DFT results

We ran DFT (PBEsol) on PdRhLaP (space group Cmcm, #63) and found that its bulk modulus K is 137 GPa. When Ba3K2Sb3 (space group P63/mcm, #193) is calculated with r2SCAN+rVV10, the bulk modulus K is 24 GPa. When HfSi3S8 (space group P21, #4) is calculated with r2SCAN+rVV10, the bulk modulus K is 21 GPa. We ran DFT (r2SCAN) on Ir4Si5 (space group P21/m, #11) and found that its bulk modulus K is 218 GPa. When Zr26Ba3Na6N39 (space group P3, #143) is calculated with DFT (r2SCAN), the bulk modulus K is 130 GPa. When lithium zinc orthogermanate (Li2ZnGeO4) (space group Pc, #7) is calculated with DFT (r2SCAN), the bulk modulus K is 91 GPa. We ran DFT (r2SCAN) on WTl2O6 (space group P321, #150) and found that its bulk modulus K is 124 GPa. We ran DFT (r2SCAN) on TaNb2O6 (space group P21/c) and found that its bulk modulus K is 237 GPa. We ran DFT (r2SCAN) on Zr2Sc6C7 (space group Fm-3m, #225) and found that its bulk modulus K is 155 GPa. When RuReP (space group Pnma, #62) is calculated with DFT (r2SCAN), the bulk modulus K is 294 GPa. We ran DFT (r2SCAN) on AlFe2Si (space group Fm-3m, #225) and found that its bulk modulus K is 241 GPa. We ran r2SCAN+rVV10 on Al2InSb3 (space group Cmc21, #36) and found that its bulk modulus K is 54 GPa. We ran DFT (r2SCAN) on Pd3Hf5 (space group P4/mmm, #123) and found that its bulk modulus K is 141 GPa. When Al2GaIr4NaGe (space group P4/nmm, #129) is calculated with r2SCAN+rVV10, the bulk modulus K is 114 GPa. When SnNbTaC (space group R-3m, #166) is calculated with DFT (r2SCAN), the bulk modulus K is 172 GPa. When Au5Cu2Ni (space group P4/mmm, #123) is calculated with DFT (r2SCAN), the bulk modulus K is 162 GPa. We ran r2SCAN+rVV10 on TiHfMg2N4 (space group C2/c, #15) and found that its bulk modulus K is 204 GPa. We ran DFT (r2SCAN) on Mg11Sc4Si (space group P21/m, #11) and found that its bulk modulus K is 45 GPa. We ran DFT (r2SCAN) on CuY2LiSe4 (space group Pmn21, #31) and found that its bulk modulus K is 58 GPa. We ran DFT (r2SCAN) on ordered Ta0.5Nb0.5N (space group P-6m2, #187) and found that its bulk modulus K is 346 GPa. When MgGaAsSe (space group Pmn21) is calculated with DFT (PBEsol), the bulk modulus K is 56 GPa. We ran DFT (PBEsol) on Ca3Cu4Si2 (space group Cmmm) and found that its bulk modulus K is 64 GPa. We ran r2SCAN+rVV10 on PdSb2P6O22 (space group R-3, #148) and found that its bulk modulus K is 62 GPa. We ran DFT (r2SCAN) on Sc7As3Se (space group P4/nmm, #129) and found that its bulk modulus K is 88 GPa.